Ni5Pd2 (Ibam), (112)-oriented surface by r²SCAN → surface energy 1.82 J/m2
orthorhombic LaYO3 (Pnma) by r2SCAN+U, at the ground state's structure → estimated depth of Ce³⁺'s 5d level below the conduction band 0.59 eV